{"formula": "MnCrS2Br2", "case": "sheet, on the lattice of CoCrS2Br2", "xc": "AM05", "magnetic moment [μB per atom]": 1.04}
{"formula": "triclinic WCuO4", "sg": "P-1, triclinic", "case": "(010) in-plane biaxial strain of +3%, no out-of-plane cell relaxation", "xc": "DFT (PBE)", "magnetic moment [μB per atom]": 0.17}